According to rev-vdW-DF2, CH3 adsorbed on Al/Ni-terminated NiAl(110) precovered with 1.2 iPr-dad per nm² (1.64 nm² cell, iPr-dad: 1,4-diisopropyl-1,4-diazabutadiene) has a shortest bond from adsorbate C to surface Al of 2.19 Å, a shortest bond from adsorbate C to surface Ni of 2.27 Å and a C-H bond length within the adsorbate of 1.11 Å.